Calculated properties

Q: What does r2SCAN+rVV10 give for Cu3ZrTe4 (P-43m)?
A: The colour CIELAB (L*) is 64, the colour CIELAB (a*) is -6, the colour CIELAB (b*) is -8 and the colour CIELAB (C*) is 10.